Computed values

formula, symmetry, theory, Hill-averaged shear modulus GH [GPa], Young's modulus E in the Hill approximation [GPa], Poisson's ratio νH in the Hill approximation
Bi2Se2Te, "Pm, no. 6", PET-OMAD-S+D3(BJ) (machine-learned potential), 23.02, 59.03, 0.282